Ru3Ga2Al (space group Cmmm) by r2SCAN meta-GGA => cell volume per atom 13.4 Å³ per atom
K2Fe(SO4)2·2H2O (space group P-1) by r²SCAN+U => C11 62.4 GPa, C12 19.6 GPa, C13 41.7 GPa, C22 62.1 GPa, C23 19.6 GPa, C33 86.5 GPa
intermetallic Ir3Zn22 (space group C2/m) by r2SCAN meta-GGA => plasma frequency ωp 4.10 eV, Fermi-surface rms average of vF 5.83 ×10⁵ m/s, bulk resistivity × electron mean free path 18.3 ×10⁻¹⁶ Ω m², min. plasma freq. 3.81 eV, highest plasma frequency ωp in any direction 4.25 eV, ρλ along the most favorable axis 17.3 ×10⁻¹⁶ Ω m²
cobalt titanium selenide CoTi2Se4 (space group C2/m) by r2SCAN meta-GGA => log-log slope of magnetic moment versus volume 1.18, bulk modulus B 70.8 GPa